Within DFT-r2SCAN, the O interstitial near the amorphous Al$_2$O$_3$/bixbyite In$_2$O$_3$(001) interface (2.7 Å into the amorphous Al2O3 from interface 2, bonded to 1 Al + 1 In + 1 O at charge +2, bonded to 3 Al at charge -2) (remark: one site in one model; one charge is only metastable; the defect moves or rebonds away from this site; its depth differs with its charge; the same calculation in HSE06 missed its lab check) is found to have a (0/-1) charge-transition level measured from the valence-band top of bixbyite In$_2$O$_3$ of 1.85 eV.